{"compound": "WMoS3Te", "space_group": "Pm", "system": "2D sheet, number of layers: 2", "method": "r2SCAN+D3(BJ)", "remark": "doubtful", "average electron effective mass [m_e]": 0.62}
{"compound": "Pd2In3", "space_group": "P-3m1", "system": "Pd-site Y, 1 out of 18", "method": "r2SCAN+D3(BJ)-ATM", "D(E) averaged from about 0.4 eV below to about 0.4 eV above EF [states/eV per atom]": 0.294}
{"compound": "Pt3Al", "space_group": "I4/mcm", "system": "Ni substituting for Pt (site 1 of 2), 1 in 24", "method": "r2SCAN+rVV10", "substitution energy [eV]": 0.46}
{"compound": "CaNbO3", "space_group": "Pnma", "system": "(100) surface, 11.3 Å film", "method": "HSE", "D(E) averaged from about 0.2 eV below to about 0.2 eV above EF [states/eV per atom]": 0.324}
{"compound": "TaB2", "space_group": "P-3m1", "system": "Ni substituting for Ta, 1 in 18", "method": "r²SCAN", "substitution energy [eV]": 1.01}
{"compound": "InGaS2Se", "space_group": "Cmc2_1", "system": "2D sheet, number of layers: 2", "method": "rVV10", "ionization potential [eV]": 6.43}
{"compound": "Ca2LaInS4", "space_group": "P2/m", "method": "MACE-MPA-0+D3(BJ) (machine-learned potential)", "G_VRH [GPa]": 25.35, "E_VRH [GPa]": 62.69, "maximum zone-centre phonon frequency ω_max of the modelled cell [cm-1]": 247.9, "νH": 0.236, "polycrystalline P-wave velocity [km s⁻¹]": 4.325, "transverse sound velocity vt of the polycrystalline aggregate [km s⁻¹]": 2.541}
{"compound": "HfTl2Ga", "space_group": "Fmmm", "method": "GGA-PBEsol", "elastic-constant Debye temperature TD [K]": 205.9}
{"compound": "BeHg3TeS3", "space_group": "R3m", "method": "GGA-PBEsol", "polycrystalline P-wave velocity [km s⁻¹]": 3.406, "transverse sound velocity vt of the polycrystalline aggregate [km s⁻¹]": 1.672, "elastic-constant Debye temperature TD [K]": 193.7}
{"compound": "Y2In3", "space_group": "Fdd2", "system": "In-site Cd (11-fold site), 1 out of 18", "method": "GGA-PBEsol", "substitution energy [eV]": 0.31}
{"compound": "Fe6CoSi", "space_group": "P4/mmm", "system": "neutral Co vacancy, 32-atom supercell, referenced to the pure elements", "method": "MACE-MPA-0 (machine-learned potential)", "formation enthalpy [eV]": 2.10}
{"compound": "Ba2CN2BrCl", "space_group": "P1", "method": "DD-r2SCANH", "calculated energy gap [eV]": 6.37}
{"compound": "LaZr2CrN4", "space_group": "P2_1/m", "method": "r2SCAN+rVV10", "D(E) averaged from about 0.4 eV below to about 0.4 eV above EF [states/eV per atom]": 0.445}
{"compound": "VMo (110) surface", "space_group": "Pm-3m", "system": "film 8.6 angstroms in thickness", "method": "r2SCAN+rVV10", "remark": "doubtful: it includes the strain energy of another functional's geometry", "surface energy γ [J/m2]": 3.15}
{"compound": "La2Pd3AuP4", "space_group": "P-4m2", "system": "neutral P-on-Au antisite defect, 40-atom supercell, referenced to the pure elements", "method": "HSE", "remark": "doubtful: it includes the strain energy of another functional's geometry", "formation enthalpy [eV]": 1.21}
{"compound": "Li2PbGeSe4", "space_group": "I-42m", "method": "SevenNet-l3i5 (machine-learned potential)", "lowest zone-centre optic mode frequency (negative when imaginary) [cm-1]": 14.17}
{"compound": "Magnéli phase Ti6O11", "method": "GGA-PBEsol", "remark": "doubtful", "formation energy from the elements [eV atom⁻¹]": -3.10, "measured": "formation enthalpy = -5248.1 kJ/mol (298 K)"}
{"compound": "Ti2WAl (110) surface", "space_group": "P4/mmm", "system": "film 6.8 angstroms in thickness", "method": "LDA", "vacuum work function [eV]": 4.79}
{"compound": "CaPdAlGe", "space_group": "R3m", "method": "GGA-PBEsol", "V/N [A^3/atom]": 20.5}
{"compound": "La3Bi2Se (10-10) surface", "space_group": "P-3m1", "system": "film 3.9 angstroms in thickness", "method": "HSE03", "remark": "doubtful: it includes the strain energy of another functional's geometry", "surface energy γ [J/m2]": 1.14}
{"compound": "Sc3S2", "space_group": "R-3m", "system": "neutral S vacancy, cell size N_atoms = 35", "method": "GGA-PBEsol", "D(E) averaged from about 0.4 eV below to about 0.4 eV above EF [states/eV per atom]": 0.826}
{"compound": "Cs4RbCuO2Se", "space_group": "P4/mmm", "system": "Rb-site K, 1 out of 4", "method": "MACE-MPA-0 (machine-learned potential)", "substitution energy [eV]": 0.02}
{"compound": "Mn2AuN (11-20) surface", "space_group": "R-3m", "system": "film 7.2 angstroms in thickness", "method": "r²SCAN", "D(E) averaged from about 0.2 eV below to about 0.2 eV above EF [states/eV per atom]": 0.516, "spin polarization P close to the Fermi level [%]": -18.78, "largest on-site spin moment [μ_B]": 3.494}
{"compound": "Fe2CoNiGe8", "space_group": "Immm", "method": "LDA", "D(E) averaged from about 0.4 eV below to about 0.4 eV above EF [states/eV per atom]": 0.385, "spin polarization P close to the Fermi level [%]": 21.50, "largest on-site spin moment [μ_B]": 0.731}
{"compound": "Cs2PdTeSe", "space_group": "Pmc2_1", "method": "r²SCAN", "bulk modulus B [GPa]": 25}
{"compound": "MgPb3SnS5", "space_group": "Cm", "system": "Pb-site Bi (site 2 of 3), 1 out of 9", "method": "r²SCAN", "lattice parameter a [Å]": 14.12, "cell parameter along the b axis [Å]": 3.968, "lattice constant c [Å]": 10.38, "average bond length at the dopant site (6 nearest neighbors) [Å]": 2.885, "volume change per atom [%]": 0.043}
{"compound": "FeCo4Ga5", "space_group": "P4/mmm", "system": "(110) surface, 8.0 Å film", "method": "r²SCAN", "magnetic moment per atom [μB/atom]": 0.44}
{"compound": "Ti2AgAl3 (11-20) surface", "space_group": "P3m1", "system": "film 4.4 angstroms in thickness", "method": "r²SCAN", "average nearest-neighbour interatomic distance [Å]": 2.632, "film thickness (nucleus to nucleus) [Å]": 2.843, "minimum atomic pair distance r_min [Å]": 2.568}
{"compound": "Hf2NbVN4", "space_group": "P3m1", "method": "optB88-vdW", "D(E) averaged from about 0.4 eV below to about 0.4 eV above EF [states/eV per atom]": 0.374}
{"compound": "Ba3Sr3Bi2SbCl3", "space_group": "Cm", "method": "r²SCAN", "average nearest-neighbor distance around Sb (CN = 6) [Å]": 3.317, "average nearest-neighbor distance around Bi (CN = 6) [Å]": 3.375}
{"compound": "BGe5N8", "space_group": "P1", "system": "close pair", "method": "r2SCAN+D3(BJ)-ATM", "remark": "doubtful", "net magnetic moment of the simulation cell (spin only) [μ_B]": 0.500, "largest on-site spin moment [μ_B]": 0.586}
{"compound": "Hf2CSn (11-20) surface", "space_group": "R3m", "system": "film 9.9 angstroms in thickness", "method": "HSEsol", "calculated energy gap [eV]": 0.00}